1. Zr in P6_3/mmc, manganese hopping between interstitial positions: r2SCAN meta-GGA magnetic moment of the manganese atom in the minimum-energy configuration 0 μB, relaxation volume Ω_rel of the lowest-energy state 12.8 Å^3, nearest manganese-zirconium separation in the lowest-energy state 2.46 Å
2. ZrC in Fm-3m, manganese diffusion via vacancies, on Zr's site, paired with a vacancy of Zr: optB86b-vdW on r²SCAN geometries μ(Mn) at the transition state 1.61 μB
3. ZrN in Fm-3m, Mn substituting for Zr at the cation-centred (111) coherent twin boundary: r2SCAN meta-GGA magnetic moment of the manganese atom on the lattice site closest to the fault 4.00 μB, local magnetic moment on Mn in the bulk-like region away from the fault 4.14 μB
4. Ru in P63/mmc, Mn-H pair (Mn on Ru's site and interstitial H), 96-site supercell, 3.55 Å apart, sharing 2 host neighbours, H beside 6 Ru: r2SCAN meta-GGA (remark: the functionals find different magnetic states; this functional magnetizes the host in some of these cells, perhaps spuriously) atomic magnetic moment of manganese 3.21 μB, atomic magnetic moment of hydrogen 0.00 μB
5. IrSi in Pnma, manganese interstitial: PBEsol on r²SCAN geometries atomic magnetic moment of manganese 1.39 μB
6. Hf in P6_3/mmc, manganese diffusion via vacancies, on Hf's site, paired with a vacancy of Hf: r2SCAN meta-GGA μ(Mn) at the transition state 3.98 μB, relaxation volume ΔV_rel at the transition state -11.6 Å^3, d_min(Mn-Hf) at the TS 2.66 Å
7. Mo in Im-3m, Mn_Mo-C_i pair, 108-site supercell, 1.85 Å apart, sharing 4 host neighbours, C beside 5 Mo: r2SCAN meta-GGA (remark: the functionals find different magnetic states; this functional magnetizes the host in some of these cells, perhaps spuriously) atomic magnetic moment of manganese 2.82 μB, atomic magnetic moment of carbon 0.05 μB
8. Ti2CN in I4_1/amd, diffusion of titanium-site manganese via titanium vacancies, an ordered alloy: optB86b-vdW on r²SCAN geometries μ(Mn) at the transition state 1.68 μB